Calculated properties

With DFT-PBEsol, we obtain for Hf$_{4}$GaSi in I422 an average volume per atom of 19 A^3/atom.
Calculations on BaCu2InSe2S2 in Fmm2 with DFT (r2SCAN) yield a ΔE$_{f}$ of -0.9 eV/atom.
With OFR2, we obtain for Ir$_{5}$Au in P2/m a N(E) within ~0.4 eV of E$_{F}$ of 1.218 states/eV per atom.
Calculations on the (010) surface of Sc6ZnAl5 in Cmmm (7.1 Å film) with SG4 yield a work function Φ of 4.0 eV.
With HISS+SOC, we obtain for a (10-10) film of Sc$_{3}$Ru$_{2}$NiSn$_{3}$ (about 13 Å thick, orientation given in the ordered crystal's axes, with titanium in place of the outermost scandium) a calculated energy gap of 0.0 eV.
With DFT-PBEsol, we obtain for a neutral Ru vacancy defect in RuPtGa$_{2}$ in P4/mmm (32-site supercell, all Δμ = 0 relative to the elemental phases) a defect formation enthalpy ΔH$_{f}$ of 0.8 eV.
With DFT (r2SCAN), we obtain for Lu substituting for Ta in Ba$_{2}$BiTaO$_{6}$ in R$\bar{3}$ (sublattice concentration 1/4) a cell parameter a of 6.090 Å, a c-axis length of 14.75 Å, a mean distance between the dopant and its 6 nearest neighbours of 2.158 Å and a change in cell volume per atom of 0.130 %.
With DFT (r2SCAN), we obtain for Cr substituting for Mn (next to 6 Co and 2 Mn) in Mn$_{4}$Co$_{3}$ in R$\bar{3}$ (sublattice concentration 1/16) (remark: doubtful) a ΔE$_{sub}$ of -0.2 eV.
With hybrid DFT (HSE06), we obtain for Cu substituting for Sn in L12 Pt$_{3}$Sn (Cu doping level: 25%) a N(E) within ~0.4 eV of E$_{F}$ of 0.523 states/eV per atom.
With MGGAC, we obtain for the (10$\bar{1}$1) face of ilmenite-type sodium manganese trichloride (slab thickness = 10.8 Å) a net spin moment of 1.0 μB/atom.
Calculations on a neutral O interstitial in Ni2B in Pnma (24-atom cell, Ni-rich) with DFT (r2SCAN) yield a defect formation enthalpy ΔH$_{f}$ of 0.8 eV.
With HSEsol, we obtain for Ir$_{2}$Si in Pnma a calculated energy gap of 0.0 eV.
Calculations on the (010) face of Cs$_{2}$SnHg$_{2}$Te$_{4}$ in C2/m (slab thickness = 9.4 Å) with DFT (r2SCAN) yield an E$_{vac}$ − E$_{CBM}$ of 3.0 eV.
Calculations on the (100) face of Ag$_{2}$HgSI$_{2}$ in Cmc2$_{1}$ (slab thickness = 6.8 Å) with PET-OMAD-S (machine-learned potential) yield a specific surface energy of 0.1 J/m2.
With DFT (LDA), we obtain for Co3NiO8 in R-3m a N(E) within ~0.4 eV of E$_{F}$ of 0.778 states/eV per atom, a spin polarisation in the vicinity of the Fermi level of -29.81 % and a largest on-site spin moment of 0.492 μB.
With r2SCAN+rVV10, we obtain for a neutral Y vacancy in Y4FeGa12 in Im-3m (34-atom cell, from the pure elements) (remark: doubtful: it includes the strain energy of another functional's geometry) a defect formation enthalpy ΔH$_{f}$ of 3.5 eV.
Calculations on Ca$_{2}$AgAuPb$_{4}$ in P$\bar{4}$m2 with PET-OMat-S (machine-learned potential) yield an alloy formation enthalpy from the P4/nmm parent compounds CaAgPb$_{2}$ and CaAuPb$_{2}$ of -0.778 meV per atom.
With PBEsol+DMFT, we obtain for a neutral Hf-on-Ti antisite (site 2 of 3) in Hf$_{2}$Ti$_{3}$VN$_{6}$ in Pm (periodic cell with 24 atoms) a largest local d moment surviving at long times in the paramagnet of 2.092 μB and a maximum instantaneous local moment of a d shell of 2.501 μB.
Calculations on the (100) face of TeSe$_{5}$ in C2 (slab thickness = 10.5 Å) with DFT (LDA) yield an IP of 5.9 eV.
With WC, we obtain for the (10$\bar{1}$1) face of Hf$_{2}$CN$_{4}$ in P$\bar{3}$m1 (slab thickness = 14.2 Å) an E$_{vac}$ − E$_{CBM}$ of 3.1 eV.
Calculations on a sheet of Hf$_{2}$SnS$_{5}$Se in Cm (2 ML) with TPSS (remark: doubtful) yield an E$_{vac}$ − E$_{CBM}$ of 5.6 eV.
Calculations on a (010) film of Cu$_{3}$GeO$_{4}$ (thickness: approx. 11 Å, indexing: ordered cell) with DFT-PBEsol yield a cell parameter a of 5.208 Å, a lattice constant b of 6.402 Å, a mean NN distance of 1.839 Å and a thickness t measured between outermost atomic centres of 9.437 Å.
With DFT (r2SCAN), we obtain for S substituting for N (site 2 of 2) in Ga$_{6}$N$_{2}$PAs$_{3}$ in P1 (sublattice concentration 1/4) a cell parameter a of 3.826 Å, a lattice constant b of 6.511 Å, a c-axis length of 9.887 Å, a mean distance between the dopant and its 4 nearest neighbours of 2.436 Å and a change in cell volume per atom of 5.572 %.
Calculations on the (110) face of ScZrRuIr in F$\bar{4}$3m (slab thickness = 6.8 Å) with optB88-vdW (remark: doubtful) yield a N(E) within ~0.2 eV of E$_{F}$ of 0.784 states/eV per atom.
Calculations on the (010) face of STO in P2$_{1}$/m (slab thickness = 7.7 Å) with hybrid DFT (HSE06) yield a specific surface energy of 0.8 J/m2.
Calculations on Ag6Ni2RhAu3 in Cmmm with hybrid DFT (HSE06) yield a calculated energy gap of 0.0 eV.
With MS-B86bl, we obtain for Pt substituting for Pd in PdAl$_{2}$ in Fm$\bar{3}$m (Pt doping level: 12.5%) a N(E) within ~0.4 eV of E$_{F}$ of 0.387 states/eV per atom.
Calculations on the (100) face of Mo$_{3}$IrPt$_{2}$ in P2/m (slab thickness = 9.7 Å) with DFT (r2SCAN) yield a N(E) within ~0.2 eV of E$_{F}$ of 0.757 states/eV per atom.
Calculations on Si substituting for Ge (next to 4 Ge and 4 Hf) in HfAgGe$_{2}$ in P4/nmm (sublattice concentration 1/16) with DFT-PBEsol yield a N(E) within ~0.4 eV of E$_{F}$ of 0.391 states/eV per atom.
With DFT (r2SCAN), we obtain for a sheet of FePd$_{2}$O$_{6}$ a N(E) within ~0.4 eV of E$_{F}$ of 0.319 states/eV per atom, a spin polarisation in the vicinity of the Fermi level of 91.07 % and a largest on-site spin moment of 3.445 μB.
Calculations on the (100) face of NaBeP in P4/nmm (slab thickness = 7.5 Å) with N12-SX yield a calculated energy gap of 2.0 eV.
With DFT (r2SCAN), we obtain for Li substituting for Zr in Th3P4-type zirconium(IV) nitride (sublattice concentration 1/12) a cell parameter a of 6.748 Å, a mean distance between the dopant and its 8 nearest neighbours of 2.409 Å and a change in cell volume per atom of -1.282 %.